Simulation summary

When CeYCo6B4 (#191) ((0001) plane strained biaxially by -3%) is calculated with r2SCAN, the density of states within about 0.4 eV of the Fermi level is 0.504 states/eV per atom and the mean in-plane stress, positive in tension is -11.79 GPa.

When Pb3Si3C4Ge2 (P3m1) (-2% uniaxial strain along [1-100]) is calculated with rev-vdW-DF2, the density of states within about 0.4 eV of the Fermi level is 0.186 states/eV per atom, the energy relative to the unstrained cell is 2.961 meV/atom and the uniaxial stress, positive in tension is -2.851 GPa.

When Ba2Mn2Sb2O (#194) (-0.5% [0001] uniaxial strain) is calculated with PBE, the density of states within about 0.4 eV of the Fermi level is 0.345 states/eV per atom, the spin polarisation near the Fermi level is -22.55 %, the largest spin moment on one atom is 4.140 μB, the energy relative to the unstrained cell is 0.154 meV/atom and the uniaxial stress, positive in tension is -0.281 GPa.

When ordered Sn0.25Si0.75 (#156) (at p = 6 GPa) is calculated with PBEsol, the density of states within about 0.4 eV of the Fermi level is 0.184 states/eV per atom.

When Ga3N2P (#186) (at p = 1.5 GPa) is calculated with r2SCAN, the density of states within about 0.4 eV of the Fermi level is 0.049 states/eV per atom.

When Pd3Ni5Si8 (#8) is calculated with PBEsol, the density of states within about 0.4 eV of the Fermi level is 0.297 states/eV per atom.

We ran PBEsol on PbSi2C2Sn (#156) and found that its density of states within about 0.4 eV of the Fermi level is 0.240 states/eV per atom.

When TiRuNi2Si8 (#10) (at p = 4 GPa) is calculated with revTPSS, the density of states within about 0.4 eV of the Fermi level is 0.296 states/eV per atom.

When IrAgCuAl9 (P4mm) (+0.75% biaxial strain in the (001) plane) is calculated with PBEsol+SOC, the density of states within about 0.4 eV of the Fermi level is 0.347 states/eV per atom.

When Ta2TiC3 (#12) (-3% [100] uniaxial strain) is calculated with PBEsol, the density of states within about 0.4 eV of the Fermi level is 0.293 states/eV per atom, the energy relative to the unstrained cell is 19.76 meV/atom and the uniaxial stress, positive in tension is -20.82 GPa.

We ran PBE on Ni4B3 (C2/c) and found that its density of states within about 0.4 eV of the Fermi level is 0.412 states/eV per atom.

We ran SCAN on RuIr3O8 (#148) ((0001) plane strained biaxially by -2.4%) (remark: doubtful) and found that its density of states within about 0.4 eV of the Fermi level is 0.568 states/eV per atom.

When MnZn3 (#123) ((001) plane strained biaxially by -0.8%) is calculated with PBE, the density of states within about 0.4 eV of the Fermi level is 0.436 states/eV per atom, the largest spin moment on one atom is 2.746 μB, the energy relative to the unstrained cell is 0.852 meV/atom and the mean in-plane stress, positive in tension is -1.026 GPa. Experimentally, unstrained MnZn3 (α) has an ordered moment of 2.5 μB (for Mn, neutron diffraction).

When Al3B3N4P2 (#156) is calculated with rev-vdW-DF2, the density of states within about 0.4 eV of the Fermi level is 0.144 states/eV per atom.

When ordered HfSe1.4Te0.6 (#156) (sheared by +3.38% between the [11-20] and [0001] axes) is calculated with PBE+D3(BJ), the density of states within about 0.4 eV of the Fermi level is 0.189 states/eV per atom, the energy relative to the unstrained cell is 1.416 meV/atom and the shear stress is 0.530 GPa.

We ran PBEsol on CuNiMn4O8 (#216) and found that its density of states within about 0.4 eV of the Fermi level is 0.491 states/eV per atom, its spin polarisation near the Fermi level is -76.04 % and its largest spin moment on one atom is 2.412 μB.

We ran PBEsol on Th2Sb2TeSe (#11) (at p = 3 GPa) and found that its density of states within about 0.4 eV of the Fermi level is 0.538 states/eV per atom.

When Pd12Sn3Sb (#25) is calculated with LAK, the density of states within about 0.4 eV of the Fermi level is 0.398 states/eV per atom.

When Hf3Ta2S6Se4 (P3m1) (-1.2% biaxial strain in the (0001) plane) is calculated with r2SCAN, the density of states within about 0.4 eV of the Fermi level is 0.266 states/eV per atom.

When Fe9CoPd2 (#123) ((001) plane strained biaxially by +0.75%) is calculated with PBEsol, the density of states within about 0.4 eV of the Fermi level is 0.859 states/eV per atom, the spin polarisation near the Fermi level is -44.89 %, the largest spin moment on one atom is 2.810 μB, the energy relative to the unstrained cell is 0.479 meV/atom and the mean in-plane stress, positive in tension is 0.927 GPa.

We ran PBE on GeSi7C7Sn (#156) (+0.5% [0001] uniaxial strain) and found that its density of states within about 0.4 eV of the Fermi level is 0.140 states/eV per atom.

When Ag2CoSn (#6) (spin-paired calculation) is calculated with r2SCAN+rVV10, the density of states within about 0.4 eV of the Fermi level is 0.715 states/eV per atom.

We ran PW91 on CoCuTe4 (#14) (+3% biaxial strain in (001), no Poisson relaxation) and found that its density of states within about 0.4 eV of the Fermi level is 0.489 states/eV per atom, its energy relative to the unstrained cell is 18.34 meV/atom and its mean in-plane stress, positive in tension is 3.910 GPa.

When ZrTi4Nb3N8 (R3m) is calculated with MS2, the density of states within about 0.4 eV of the Fermi level is 0.402 states/eV per atom.

We ran r2SCAN on Th2InH4 (I4/mcm) (on the lattice of Th2AlH4) and found that its density of states within about 0.4 eV of the Fermi level is 0.234 states/eV per atom, its shear modulus (Hill average) is 73.09 GPa, its Young's modulus (Hill average) is 181.8 GPa, its elastic constant C11 is 209.6 GPa, its elastic constant C12 is 73.25 GPa and its elastic constant C13 is 64.19 GPa.

We ran r2SCAN+D3(BJ) on NbVReWS8 (#25) and found that its density of states within about 0.4 eV of the Fermi level is 0.495 states/eV per atom.

We ran PBEsol on Sn2WMoSe8 (#44) (+2.4% [001] uniaxial strain) and found that its density of states within about 0.4 eV of the Fermi level is 0.261 states/eV per atom.

When Pd3As (#82) ((001) plane strained biaxially by +2%) is calculated with PBE, the density of states within about 0.4 eV of the Fermi level is 0.440 states/eV per atom.

When ZrNb5CN5 (P4mm) (+1.6% uniaxial strain along [001], other dimensions held) is calculated with PBEsol, the density of states within about 0.4 eV of the Fermi level is 0.457 states/eV per atom and the uniaxial stress, positive in tension is 8.129 GPa.

We ran rev-vdW-DF2 on W2Mo2Se3Te5 (Pm) (+2.25% shear strain between [100] and [010]) and found that its density of states within about 0.4 eV of the Fermi level is 0.304 states/eV per atom.

When MnFe2Co4Ni5 (#47) (+1.2% [001] uniaxial strain) is calculated with r2SCAN+rVV10, the density of states within about 0.4 eV of the Fermi level is 0.685 states/eV per atom, the spin polarisation near the Fermi level is -53.02 % and the largest spin moment on one atom is 3.213 μB.

When NbTi3O8 (C222) (+1% biaxial strain in the (001) plane) is calculated with PBE (remark: doubtful), the density of states within about 0.4 eV of the Fermi level is 0.354 states/eV per atom and the spin polarisation near the Fermi level is 25.55 %.